DFT results

## gaseous CH3C(O)CF2
ωB97M-V//ωB97X-D3(BJ) results
remark: not checked against measurements
adiabatic electron affinity: 1.54 eV

## gaseous RuCl3(NH2), name: amidotrichlororuthenium
r2SCAN-D4//ωB97X-D3(BJ) results
remark: not checked against measurements; a ground state's spin is unsure
adiabatic electron affinity: 3.27 eV
anion vertical detachment energy: 3.60 eV